Q: What does r²SCAN molecular dynamics give for the recoil ejection of P from the surface of bare (110)-oriented GaP surface (single recoil event of 11.29 eV, P knocked outward at 0° to the surface normal, starting 2.13 Å below the highest atom, 4 P-Ga bonds to the substrate, 1.25 nm² supercell at 0 K)?
A: The height gained by the phosphorus atom after 65.72 fs is 3.57 Å, the height gained by the phosphorus atom after 77.92 fs is 4.01 Å, the height gained by the phosphorus atom after 96.17 fs is 4.54 Å, the height gained by the phosphorus atom after 115.81 fs is 5.03 Å and the height gained by the phosphorus atom after 135.89 fs is 5.50 Å.